First-principles data

CsCl-type cobalt monosilicide [#221] by WC → E_f -0.46 eV per atom; vs measured: CoSi (P213): formation enthalpy = -100.3 kJ/mol
Pb2SeTe, sheet by MS2 → orientationally averaged effective hole mass (harmonic average) 0.132 mₑ